Compound, System, Functional, Remark, Result
melt-quenched amorphous InGaZnO4 (quench rate 270 K/ps), "O atom (bonded to 1 In and 2 Ga; 3.98 Å from the defect) at interstitial H (charge -1; as a hydroxyl; nearest metals Ga at 2.5 Å, Ga at 2.6 Å, Zn at 2.6 Å, In at 2.7 Å and Ga at 2.8 Å)", HSE06 on r²SCAN geometries, "such values missed their lab check; a learned potential made the glass; it may ionize in a larger cell; metals trap two of the electrons, and in HSE06 such forms are almost never as stable as charge +1; includes a lasting rearrangement of the glass; the sign means little, as η is near 1", NQCC C_Q for ¹⁷O 5.19 MHz
amorphous In-Ga-Zn-O (In:Ga:Zn = 1:3:2), "O atom (bonded to 2 Ga and 1 Zn; 3.06 Å from the defect) at an O vacancy (charge 0; the missing O was bonded to 3 Ga; nearest metals Ga at 1.4 Å, Ga at 1.7 Å, Ga at 1.9 Å, Zn at 3.5 Å and Zn at 3.5 Å)", r2SCAN, such values missed their lab check; a learned potential made the glass, NQCC C_Q for ¹⁷O 6.49 MHz; asymmetry parameter of the nuclear quadrupole interaction 0.05